With DFT-PBEsol, we obtain for a (110)-oriented slab of scandium palladium antimonide (ScPdSb) (approximately 9 Å thick, indexed in the ordered unit cell, with Ta on the outermost Sb sites) an electronic density of states near the Fermi level (within about 0.2 eV) of 0.788 states/eV per atom.
Calculations on the (111) surface of L12 ZrIr3 (Pm-3m) (11.5 Å film) with DFT-PBE yield an electronic density of states near the Fermi level (within about 0.2 eV) of 1.023 states/eV per atom.
Calculations on PbSnSe2Te (R3m, #160) with DFT-PBE yield an electronic density of states near the Fermi level (within about 0.2 eV) of 0.365 states/eV per atom.
With DFT-PBEsol, we obtain for the (0 1 0) surface of ordered W0.75Mo0.25 (Immm, #71) (thickness t = 6.7 Å) an electronic density of states near the Fermi level (within about 0.2 eV) of 0.803 states/eV per atom.
Calculations on the (1 1 0) surface of half-Heusler LuAuSn (thickness t = 11.6 Å) with DFT-PBEsol yield an electronic density of states near the Fermi level (within about 0.2 eV) of 0.449 states/eV per atom.
With RPBE, we obtain for a (100)-oriented slab of tantalum arsenide (TaAs) (ca. 9 Å thick, outermost arsenic exchanged for phosphorus) an electronic density of states near the Fermi level (within about 0.2 eV) of 0.563 states/eV per atom.
Calculations on the (1 1 0) surface of ScAu2In intermetallic (Fm-3m, #225) (thickness t = 9.5 Å) with WC yield an electronic density of states near the Fermi level (within about 0.2 eV) of 0.609 states/eV per atom.
With DFT-PBEsol, we obtain for the (10-10) surface of Ni2In3 intermetallic (P-3m1, #164) (thickness t = 3.8 Å) an electronic density of states near the Fermi level (within about 0.2 eV) of 0.890 states/eV per atom.
Calculations on LiCdPtSn intermetallic (F-43m, #216) with WC yield an electronic density of states near the Fermi level (within about 0.2 eV) of 0.243 states/eV per atom and an average Fermi velocity of 10.53 10⁵ m/s.
With DFT-PBE, we obtain for RuNiCu (I4mm) an electronic density of states near the Fermi level (within about 0.2 eV) of 1.276 states/eV per atom and an average Fermi velocity of 2.718 10⁵ m/s.
Calculations on CoPd5I2 (I4/mmm) with rVV10 yield an electronic density of states near the Fermi level (within about 0.2 eV) of 1.093 states/eV per atom, a spin polarisation near the Fermi level of -38.67 % and a maximum local spin moment of 2.333 Bohr magnetons.
With DFT-r2SCAN, we obtain for the (100) surface of Ir2NiSi6 (I4/mmm) (7.9 Å film) (remark: doubtful) an electronic density of states near the Fermi level (within about 0.2 eV) of 0.293 states/eV per atom.
Calculations on a free-standing 2D crystal of Td-WTe2 (3L) with rev-vdW-DF2 yield an electronic density of states near the Fermi level (within about 0.2 eV) of 0.201 states/eV per atom.
With DFT (LDA), we obtain for the (1 0 0) surface of calcium cobalt phosphide (CaCo2P2) (I4/mmm, #139) (thickness t = 5.7 Å) an electronic density of states near the Fermi level (within about 0.2 eV) of 0.530 states/eV per atom and a maximum local spin moment of 0.000 Bohr magnetons.
Calculations on the (1 0 1) surface of In (I4/mmm, #139) (thickness t = 13.8 Å) with DFT-PBE yield an electronic density of states near the Fermi level (within about 0.2 eV) of 0.531 states/eV per atom.
Calculations on MnP-type NiSi (Pnma, #62) with r²SCAN+rVV10 yield an electronic density of states near the Fermi level (within about 0.2 eV) of 0.244 states/eV per atom.